Calculated properties

## NbReSi<sub>4</sub> (C2/m, no. 12)
DFT (PBE) results
volume: 13.9 Å³/atom

## Co3Cu (Pm-3m)
DFT (PBE) results
energy of mixing from Cu and Co in the Fm-3m structure: 111.3 meV/atom
Poisson's ratio (Hill average): 0.308
longitudinal speed of sound in a polycrystal: 5.732 km/s
transverse speed of sound in a polycrystal: 3.018 km/s
elastic Debye temperature: 449.2 K

## ordered Hf<sub>0.5</sub>Ti<sub>0.5</sub>O<sub>2</sub> (Pmn2<sub>1</sub>, no. 31), Hf<sub>Ti</sub><sup>0</sup> center, 24-atom cell
DFT (PBE) results
mean outward shift of the defect site's first shell of neighbours: 0.085 Å
largest shift of a host atom: 0.397 Å

## chalcopyrite CuAlTe<sub>2</sub>
MS2 results
computed band gap: 1.42 eV
lab value: band gap 2.06 eV (approximate)

## In<sub>2</sub>Ga<sub>2</sub>STe<sub>3</sub> (P3m1, no. 156)
MS2 results
remark: doubtful: it includes the strain energy of another functional's geometry
energy of formation: -0.38 eV/atom

## vulcanite CuTe, V<sub>Cu</sub><sup>0</sup> center, 32-atom cell
r2SCAN+D3(BJ)-ATM results
density of states within about 0.4 eV of the Fermi level: 0.406 states/eV per atom

## LaYAl<sub>2</sub>O<sub>6</sub> (R32, no. 155), Ba<sub>Y</sub> center, 1 in 4
DFT (r2SCAN) results
computed widest gap near the Fermi level: 4.822 eV
computed gap between filled and empty levels: 0.000 eV

## (100)-oriented RuCoSi<sub>2</sub> surface (P2<sub>1</sub>, no. 4), 4.6 Å film
MACE-MPA-0 (machine-learned potential) results
surface energy: 2.26 J/m2